Computed values

Calculations on adsorbed H2O → adsorbed OH + adsorbed H on Ru(10-15) bearing 1.2 adsorbed chd per nm² (1.69 nm² cell, chd: 1,3-cyclohexadiene) with RPBE//rev-vdW-DF2 (remark: not checked against measurements) yield an energy of reaction with all species adsorbed separately of -0.77 eV.
With optB88-vdW//rev-vdW-DF2, we obtain for the reaction IrF* + H* → Ir* + HF* on Ir(100) (remark: this method puts whole depositions too far uphill) an energy of reaction with all species adsorbed separately of 1.44 eV.
Calculations on splitting of CCCHCO* into co-products CHCC* and CO* on the (100) face of rhodium with rev-vdW-DF2 (remark: not checked against measurements) yield an energy of reaction with all species adsorbed separately of -0.37 eV.
Calculations on the reaction SiH2Cl* → SiHCl* + H* (decomposition of an adsorbed fragment; the group's H moves to a surface Si atom that is two bonds from its site) at the two atoms of one dimer (Si-SiH2Cl and Si-Cl) on otherwise clean Si (001)-2×1 surface with +1.5% in-plane lattice strain (2.44 nm² surface cell) with rev-vdW-DF2//r2SCAN+rVV10 (remark: not checked against measurements; a bare dimer is flat rather than buckled in some state; a ligand bridges two atoms, which the equation doesn't show; a state may be no true minimum; its electronic state is in doubt; on this stretched face a flat dimer may be lower; the reference surface relaxed to a lower form) yield an energy of the products relative to the reactants of 0.41 eV.
With rev-vdW-DF2, we obtain for the reaction SiCl2I* → SiClI* + Cl* on Mo/Si-terminated tetragonal MoSi2(110) (remark: not checked against measurements) an energy of reaction with all species adsorbed separately of -0.22 eV.
With rev-vdW-DF2, we obtain for the reaction Al(C2H5)2* + RuCl2(CO)3* → Al(C2H5)2Cl* + RuCl(CO)3* on Al/Ru-terminated RuAl(110) (remark: this method puts whole depositions too far uphill) an energy of reaction with all species adsorbed separately of -0.89 eV.
Calculations on the reaction cyclo[CH2CH2CHCHCH]* → CpH* + H* on Al-terminated D023-ZrAl3(110) with RPBE//rev-vdW-DF2 (remark: not checked against measurements) yield an energy of reaction with all species adsorbed separately of 0.32 eV.
Calculations on the reaction Si-O + H2 → Si-H + H-O of one molecule with one Si-O bond in ZrSiO4 with an amorphous structure (average of 3 typical bonds) with r2SCAN+rVV10 (remark: this method missed its lab check on reaction energies; a learned potential made the glass; the search is unsure in glasses with a metal; at some sites the attacked bond doesn't fully break) yield an energy of reaction from the separated gas molecule and glass, negative when energetically favored of 1.84 eV.
Calculations on the etch step (*N)2(*NH)Si(NH2) + HCl(g) + H2O(g) → (*N)2(*NH)SiCl + H2O(g) + NH3(g) (HCl replacing NH2, with H2O as the proton's relay) on β-Si3N4(0001) with 6.0 × 10^14 cm⁻² NH2 and 6.0 × 10^14 cm⁻² NH (1.50 nm² surface cell) with ωB97M-V//r2SCAN+rVV10 (remark: not checked against measurements) yield an E_rxn, isolated reactants to isolated products of -0.46 eV, a reaction energy to the adsorbed products, referenced to the separated reactants, excluding desorption of -1.17 eV and a desorption energy (E_des) of both product molecules of 0.71 eV.
With HSE06-D3(BJ)//r2SCAN+rVV10 with a ωB97M-V cluster correction, we obtain for the etch step (*Ge)GeH3 + *Ge-H → *Ge + *Ge + GeH4(g) (GeH4 leaving, with a neighbour's H; once the site has reacted with 2 H2) on dimerized Ge(100)-(2×1) with one terminal Ge-H bond per dimer atom (1.28 nm² surface cell) (remark: r2SCAN+rVV10 missed its lab check on desorption; may include the relief of strain in an etched pit) a ΔE_r (final state: separated products) of 1.80 eV and a desorption energy of the gas-phase product of 0.36 eV.
With rev-vdW-DF2, we obtain for the reaction Si3H8* → SiH3SiH2SiH2* + H* on Si-terminated tetragonal WSi2(112) precovered with 14.5 Si per nm² (1.24 nm² cell) (remark: not checked against measurements; the surface itself rearranges; the layer rearranges into a lower form than its reference; an adsorbed state may be short-lived; the search may have missed a lower arrangement of the layer) an energy of reaction with all species adsorbed separately of -1.18 eV.
Calculations on the reaction MoO2(acac)2* → MoO(acac)2* + O* on Mo(321) (acac: acetylacetonate) with RPBE//rev-vdW-DF2 (remark: this method puts whole depositions too far uphill) yield an energy of reaction with all species adsorbed separately of -0.81 eV.
With HSE06-D3(BJ)//r2SCAN+rVV10 with a ωB97M-V cluster correction, we obtain for the reaction O-H* + O-B(OEt)2* → (O)2B(OEt)* + EtOH (later ligand exchange; following O-H* + B(OEt)3 → O-B(OEt)2* + EtOH; the grafted B is bonded to one O of the surface) on amorphous SiO2 surface with 4.1 OH groups per square nanometer (1.45 nm² supercell) (remark: not checked against measurements; one patch of a glass that a learned potential made) a ΔE_rxn (to separated products) of 1.00 eV, an E_adsorbed products − E_reactants, before desorption of 0.64 eV and a gaseous product desorption energy of 0.36 eV.
With optB88-vdW//rev-vdW-DF2, we obtain for the reaction Ti(CH3)Cl3* + H* → TiCl3* + CH4* on Si/Ti-terminated C54-TiSi2(131) (axes a < b < c) (remark: this method puts whole depositions too far uphill) an energy of reaction with all species adsorbed separately of -1.26 eV.
With rev-vdW-DF2//r2SCAN+rVV10, we obtain for the etch step *TaO + *Cl → TaOCl(g) (the Ta is an adatom, and takes Cl from the terrace) on Ta(110) with 0.8 Cl per nm² on its terrace (1.23 nm² cell) (remark: not checked against measurements) a ΔE to the adsorbed final state, prior to desorption of 0.01 eV.
With rev-vdW-DF2, we obtain for the reaction SiBr3N(CH3)2* → N(CH3)2* + SiBr3* on Si-terminated HfSi(210) (axes b < c < a) (remark: not checked against measurements) an energy of reaction with all species adsorbed separately of -1.46 eV.
Calculations on the reaction Cu(P(CH3)3)(Cp)* + H* → Cu(P(CH3)3)* + CpH* on Al/Cu-terminated θ-CuAl2(101) with r2SCAN+rVV10//rev-vdW-DF2 (remark: this method puts whole depositions too far uphill; a bond is so stretched that an adsorbate may be little more than its pieces) yield an energy of reaction with all species adsorbed separately of -0.69 eV.
With rev-vdW-DF2, we obtain for the reaction Al(Me-amd)(CH3)2* → Al(Me-amd)(CH3)* + CH3* on Al-terminated Ni2Al3(10-11) (Me-amd: N,N'-dimethylacetamidinate) (remark: this method puts whole depositions too far uphill) an energy of reaction with all species adsorbed separately of -0.70 eV.
Calculations on splitting of chemisorbed CH2CHNCH2 into adsorbed CH2CHNCH and a hydrogen adatom on Al-terminated NiAl(100) with optB88-vdW//rev-vdW-DF2 (remark: not checked against measurements) yield an energy of reaction with all species adsorbed separately of 0.32 eV.
Calculations on the etch step (*Ge)2(*SiH)Ge• + F2(g) → (*Ge)2(*SiH)GeF + F(g) (the dangling bond taking F from F2) on Si0.5Ge0.5(100)-(2×1):H (one H per dimer atom) (1.22 nm² surface cell) with rev-vdW-DF2//r2SCAN+rVV10 (remark: not checked against measurements; one random arrangement of the alloy; other bonds change too) yield an E(separated products) − E(separated reactants) of -2.71 eV, an E(adsorbed products) − E(separated reactants) of -6.61 eV and a desorption energy of the gas-phase product of 3.90 eV.
Calculations on the surface reaction SiH4* + F* → SiH3* + HF* on the Si-terminated Mo5Si3(110) surface with RPBE//rev-vdW-DF2 (remark: not checked against measurements) yield an energy of reaction with all species adsorbed separately of 0.59 eV.
Calculations on the reaction SiHCl3* → SiHCl2* + Cl* on Si-terminated Mo3Si(110) precovered with 8.9 Si per nm² (1.35 nm² cell) with optB88-vdW//rev-vdW-DF2 (remark: not checked against measurements) yield an energy of reaction with all species adsorbed separately of -0.78 eV.
With r2SCAN on r2SCAN+rVV10 geometries, we obtain for the reaction Sn-O + HBr → Sn-Br + H-O of one molecule with one Sn-O bond in SnO2 with an amorphous structure (one bond chosen for a low-lying TS, d(Sn–O) = 2.23 Å, ∠Sn–O–Sn = 99° and 147° from this bond, 6 O on the attacked Sn, 3 Sn on the leaving O) (remark: the same calculation in r2SCAN+rVV10 missed its lab check on reaction energies; a learned potential made the glass; other bonds change too; the search is unsure in glasses with a metal; the molecule splits at another bond first; the energy may include a settling of the glass) an energy of reaction from the separated gas molecule and glass, negative when energetically favored of 1.04 eV.
With rev-vdW-DF2 on r2SCAN+rVV10 geometries, we obtain for the reaction Si-O + CH3OH → Si-OCH3 + H-O of one molecule with one Si-O bond in BPSG oxide with atomic ratios B/Si = 3/14 and P/Si = 2/14 (simulation cell Si28B6P4O75) (search over bonds of this kind, lowest result) (remark: the same calculation in r2SCAN+rVV10 missed its lab check on reaction energies; the glass is a bond-switching model) an energy of reaction from the separated gas molecule and glass, negative when energetically favored of -0.58 eV.
Calculations on the reaction Si3H8* → SiH3SiH2* + SiH3* on Si-terminated PtSi(011) (axes b < a < c) precovered with 3.8 CH2CHCH2 per nm² (surface cell area 1.58 nm²) with optB88-vdW//rev-vdW-DF2 (remark: not checked against measurements) yield an energy of reaction with all species adsorbed separately of -1.02 eV.